Calculated properties

According to ωB97X-D3(BJ), the gas-phase oxidative addition Ru(acac)2(CO) + CH3CH2I → Ru(C2H5)(acac)2I(CO) (acac: acetylacetonate) (remark: the path may end in a higher isomer of the product) has a Hirshfeld charge on the Ru in the product of 0.48 e.